Calculated properties

α-cristobalite GeO2 [P41212], (101) surface, 4.1 Å film by r2SCAN meta-GGA -> E_vac − E_CBM 4.38 eV
Ga6Te2Se3S [Cm], sheet, 2 layers by revTPSS (remark: doubtful) -> E_vac − E_CBM 3.97 eV
(110)-oriented Zn₃S₂Se surface [Cmc2₁], 7.6 Å slab by DFT (PBEsol) -> E_vac − E_CBM 3.56 eV
(100)-oriented Cs₂AsF₅ surface [I4mm], 13.2 Å slab by r2SCAN meta-GGA -> E_vac − E_CBM 1.22 eV
(110)-oriented VKCl₆ surface [F4̄3m], 17.0 Å slab by HISS -> E_vac − E_CBM 6.29 eV
In4PAs3 [Pmn21], (100) surface, 6.4 Å film by PBEsol+D3 -> E_vac − E_CBM 4.57 eV
Al2PAs [I-42d], (110) surface, 3.9 Å film by HSE06 hybrid DFT -> E_vac − E_CBM 3.51 eV
hafnium oxide (HfO₂), (110) thin film, thickness ≈ 11 Å by r2SCAN meta-GGA -> E_vac − E_CBM 1.50 eV
(112̄0)-oriented RhTaBaO₆ surface [P312], 5.3 Å slab by HSE06 hybrid DFT -> E_vac − E_CBM 5.05 eV
(100)-oriented ZnMg₃O₄ surface [Imm2], 3.5 Å slab by r²SCAN+D3(BJ) -> E_vac − E_CBM 2.52 eV
(001)-oriented InAuTe₂ surface [I4̄2m], 6.9 Å slab by DFT-LDA -> E_vac − E_CBM 4.47 eV
silver ferrite (AgFeO₂), (001) thin film, ≈10-Å-thick layer with the outermost Ag substituted by Na, indices in the ordered crystal's lattice basis by HSE06 hybrid DFT (remark: doubtful: the run may have ended in a false, metastable or unconverged electronic or spin state) -> E_vac − E_CBM 2.33 eV
(110)-oriented AlGa₂N₃ surface [C222₁], 8.5 Å slab by DFT-LDA -> E_vac − E_CBM 5.91 eV
KBiSSe [R3m], (11-20) surface, 6.2 Å film by DFT (PBEsol) -> E_vac − E_CBM 3.39 eV
(001)-oriented orthorhombic yttrium indium oxide surface, 8.2 Å slab by r2SCAN meta-GGA -> E_vac − E_CBM 3.61 eV
(010)-oriented InSc₂N₃ surface [C2/c], 9.6 Å slab by GAM -> E_vac − E_CBM 3.60 eV